{"formula": "ScAl5N6", "sg": "No. 115", "case": "+1.6% biaxial strain in the (110) plane", "xc": "BLYP", "calculated Eg [eV]": 2.8}
{"formula": "MgCdHgTe3", "sg": "No. 44", "xc": "HSEsol", "calculated Eg [eV]": 1.3}
{"formula": "Sc2AlN3", "sg": "Immm", "case": "+1.2% uniaxial strain along [010]", "xc": "HSE06", "calculated Eg [eV]": 1.6}
{"formula": "silver aluminum telluride", "sg": "No. 122", "case": "+1.6% uniaxial strain along [110], other dimensions held", "xc": "HSE06", "calculated Eg [eV]": 2.0, "experimental value": "unstrained AgAlTe2 (chalcopyrite, I-42d): band gap 2.27 eV (direct)"}